DFT results

Crystal, Space group, Case, Method, Remark, Result
an isolated pair of neutral Mn and Co atoms, -, "lowest electronic state found, spin-unrestricted", scalar-relativistic r2SCAN, -, ⟨S²⟩ at 1.2 Å 2.01; ⟨S²⟩ at 1.3 Å 2.02; ⟨S²⟩ at 1.4 Å 6.07; ⟨S²⟩ at 1.5 Å 6.11; ⟨S²⟩ at 1.6 Å 6.18; ⟨S²⟩ at 1.8 Å 12.12
dissociative electron attachment to gas-phase SnCl2(OH) forming OH⁻ and SnCl2, -, -, PBE0-D3(BJ)//ωB97X-D3(BJ), not checked against measurements, thermochemical onset at 0 K 0.24 eV
Pt_4 on fully CH3-terminated Si(111) (one CH3 on each top Si atom), -, "lowest form found, unreacted with the surface", PBEsol, the same calculation in r2SCAN+rVV10 missed its lab check; rests on an intact structure that is metastable against reacting with the surface, E_form per atom (vs. bulk metal) 2.77 eV; energy required to break up into separate 2- and 2-atom clusters on the surface 3.97 eV
acid dissociation [MoO2(C6H7O7)(OH)] ⇌ [MoO2(C6H6O7)(OH)]⁻ + H⁺ in water, -, "ligand, in any protonation state: citrate", r2SCAN-D4/SMD//B3LYP-D4 with 12 explicit outer waters, the same calculation in ωB97M-V/SMD missed its lab check; the method's mean absolute error on like measurements is 2.6 log units, −log₁₀ Ka (T = 25 °C) 0.6
"O-deficient, Gd-doped monoclinic ZrO2 (P21/c), 6.25% of cation sites holding Gd and 1.56% of O sites empty for charge neutrality", -, "clamped to the polar phase's (001) plane at -2% biaxial strain, in its own lowest orientation, one quasi-random Zr30Gd2O63 cell", LDA, not checked against measurements, energy above the polar Pca2_1 film -4.6 meV per formula unit
non-crystalline In2O3, -, "In atom (with a share of the trapped electrons; neighbours O at 2.18, 2.20, 2.25 and 2.29 Å; nearest metal In at 2.93 Å; 4.2 Å from the defect) at interstitial H (charge -1; as a hydroxyl; nearest metals In at 2.6 Å, In at 2.7 Å, In at 3.0 Å, In at 3.2 Å and In at 3.2 Å)", HSE06 on r2SCAN geometries, "such values missed their lab check, which had only other elements; a learned potential made the glass; it may ionize in a larger cell; metals trap two of the electrons, and in HSE06 such forms are almost never as stable as charge +1; includes a lasting rearrangement of the glass; the sign means little, as η is near 1", C_Q (e²qQ/h) of ¹¹⁵In -153 MHz; EFG tensor asymmetry 0.98
perovskite BaTiO3 with 1 N for O and 1 F for O in 8 formula units, -, "lowest arrangement found, stress-free, space group Cm, pseudocubic axes a ≤ b ≤ c, single domain at 0 K and fixed strain", LDA, "the same calculation in r2SCAN+rVV10 missed its lab check; a very soft mode makes the permittivity uncertain along one axis; functionals disagree over twofold along one direction; the cell is polar, so this may be a frozen ferroelectric's response", minimum principal static relative permittivity 32.5; principal static dielectric constant ε2 (ε1 ≤ ε2 ≤ ε3) 840; static relative permittivity εr (maximum principal value) 850
"W (110), bare", -, "bis(cyclopentadienyl)dimethylhafnium adsorbed on a full inhibitor layer of aniline (bound by aniline → C6H6N* + ½ H2; 2.0 per nm²), less one molecule per cell,, 1.48 nm² cell", rev-vdW-DF2//r2SCAN+rVV10, not checked against measurements, non-dissociative adsorption energy (negative if bound) -1.53 eV
gas-phase reaction TaCl5 + H2S → TaCl4(SH) + HCl, -, -, PBE0-D3(BJ), -, magnitude of the imaginary vibrational frequency at the first-order saddle point 286 cm⁻¹; S-H distance of the breaking bond at the TS 1.767 angstrom; Ta-Cl distance of the breaking bond at the TS 2.714 angstrom; d(Cl-H) of the forming bond in the transition state 1.457 angstrom; d(Ta-S) of the forming bond in the transition state 2.538 angstrom
diamond-cubic Ge, Fd-3m, Er on Ge's site, HSE06 + a hydrogenic model with r2SCAN's band mass, "an unsure finite-size correction; spin-orbit coupling matters here, and is left out; this method missed its lab check; 4f levels left out", acceptor ionization energy (0/1-) 0.01 eV; (0/1-) thermodynamic transition level below the conduction band edge 0.75 eV
the reaction Rh(acac)3(g) + 18 HCOOH(g) → Rh(s) + 33 CO(g) + 39/2 H2(g) + 9 H2O(g), -, acac: acetylacetonate, rev-vdW-DF2, "this method missed its lab check, putting depositions too far uphill", electronic contribution to the reaction energy 38.67 eV; Gibbs free energy change at 200 °C for gaseous reactants and products each at 1 bar 3.78 eV; Gibbs free energy change at 300 °C for gaseous reactants and products each at 1 bar -2.25 eV; Gibbs free energy change at 400 °C for gaseous reactants and products each at 1 bar -8.28 eV
amorphous SiO2 surface with OH at an areal density of 4.1 nm⁻², -, "surface O atom (bonded to H and Si, and to Al of the adsorbate; donating an H bond to O; 0.1 Å below the adsorbate-free surface's top heavy atom) beside intact adsorbed AlMe2Cl, coverage 0.69 per nm²", r2SCAN on r2SCAN+rVV10 geometries, "one small patch, and a learned potential made the glass; the surface is metastable, as it has a lower form", "ground-state Bader charge of O -1.58 e; final-state Bader charge of O, including the core-hole charge -0.93 e"
Si-alloyed polar Pca2₁ HfO2 with Si on 6.25% of cation sites, -, "(111) film at +2% biaxial strain, one quasi-random Hf30Si2O64 cell, uniform polarization reversal through the tetragonal structure", r2SCAN+rVV10, not checked against measurements; the polar phase is strongly distorted; the tetragonal structure is distorted, "total energy change on polarization reversal with the dopant configuration frozen 2.3 meV per formula unit; c-axis spontaneous polarization, half the polarization change on switching 33.9 μC cm⁻²; spontaneous polarisation normal to the film surface, Ps,⊥ 19.4 μC cm⁻²"
HfN(100) slab with Hf/N termination and a NH2 adsorbate layer, -, 1.03 nm² cell, optB88-vdW//rev-vdW-DF2, not checked against measurements; lies above a mixture of thinner and denser layers in rev-vdW-DF2; the program warned about an electronic state, "mean reaction energy per adsorbate for forming the adlayer from NH3(g) and H2(g), at 3.9 nm⁻² -1.34 eV; mean reaction energy per adsorbate for forming the adlayer from NH3(g) and H2(g), at 5.8 nm⁻² -1.37 eV"
nickel monosilicide (NiSi), #62, "unsupported (010) film with a thickness of 2.34 nm, made, 14 atomic layers, 300 K, current along [001]", r2SCAN, not checked against measurements, G_ball/W (ΔEF = -0.2 eV) 11.7 G₀/nm; G_ball/W (ΔEF = -0.1 eV) 12.3 G₀/nm; G_ball/W (ΔEF = +0.1 eV) 12.6 G₀/nm; G_ball/W (ΔEF = +0.2 eV) 13.5 G₀/nm
silicon carbide (SiC), #216, "slip by 1/2[1-10] on the (111) plane, in the shuffle set, under 3% tensile strain along the plane's normal, counting the work against that constant stress", PBEsol on r2SCAN geometries, not checked against measurements, unstable SFE with out-of-plane relaxation only 3539 mJ/m²